{"formula": "ordered Cs0.5Rb1.5Te", "sg": "P-4m2", "xc": "LDA", "me* [m0]": 0.31}
{"formula": "K2Zn2PAs", "sg": "P-6m2", "xc": "r²SCAN", "me* [m0]": 0.12}
{"formula": "In4GaP4As", "sg": "Imm2", "xc": "GGA-PBEsol", "me* [m0]": 0.04}
{"formula": "Ba3SSe2", "sg": "C2/c", "xc": "r²SCAN", "remark": "doubtful", "me* [m0]": 0.43}
{"formula": "AuPS2", "sg": "Cm", "xc": "rev-vdW-DF2", "remark": "doubtful", "me* [m0]": 0.37}
{"formula": "BaPbTi3O8", "sg": "Cm", "xc": "MVS", "me* [m0]": 2.30}
{"formula": "barium metaniobate", "sg": "C2/m", "xc": "MGGAC", "me* [m0]": 1.14}
{"formula": "K2Ca2PAs", "sg": "P4mm", "xc": "r²SCAN", "me* [m0]": 0.29}